Calculated properties

At the PET-OMAD-S (machine-learned potential) level, defect chalcopyrite CdIn2Se4 (+3.6% biaxial strain in the (100) plane) shows a volume per atom of 29.0 Å3/atom.
At the HSE06@PBE level, Pb2LaNbO6 (space group Fm-3m) shows a calculated lowest direct band-gap energy E_dir of 2.850 eV.